First-principles data

compound & system & functional & closest gold–selenium distance, charge state +1 [Å] \\
\hline
rhombohedral InSe & Au interstitial (Au_i) & HSE06 & 2.41 \\